With rev-vdW-DF2, we obtain for Hf_Al in the outermost atomic layer of Al(111) (remark: this method missed its lab check on pure metals) a substitution energy (Hf taken from solid Hf, Al returned to solid Al) of -0.49 eV and a segregation energy (from the like site 4.7 Å deep, negative if this site is favored) of 0.65 eV.